Calculated properties

formula, space group, case, theory, result
barium chromate(V), R-3m, "strontium incorporated on the barium sublattice (6-fold site), 1 in 6", DFT (r2SCAN), electron spin polarization in an energy window around EF 99.76 %; total spin magnetic moment of the cell 4 μ_B; largest on-site spin moment 0.807 μ_B
Al3 Ru2 Zn1, P4/mmm, "(101) face, 11.7 Å film", TM, density of states within about 0.2 eV of the Fermi energy 0.320 states/eV per atom
GaAl4As4Sb, F222, "In substituting for Al (next to 2 As and 2 Sb), 1 in 12", hybrid DFT (HSE06), lattice constant a 4.101 Å; lattice parameter c 29.01 Å; average distance from the impurity site to the 4 nearest atoms 2.684 Å; relative variation of the volume per atom 1.310 %
2H-NbS2, P63/mmc, "Ca substituting for Nb, 1 in 8", rev-vdW-DF2, density of states within about 0.4 eV of the Fermi energy 0.600 states/eV per atom